DFT results

- hexagonal Co7Ge4 (space group P-6m2, no. 187), (10-11)-oriented surface, terminated by a half-occupied layer of Ge, with Co, Ge and 2 Co beneath and, on the other side, terminated by a half-occupied layer of Ge, with Co beneath: r²SCAN mean surface energy 1.62 J/m², mean tensile surface stress averaged over directions 0.9 N/m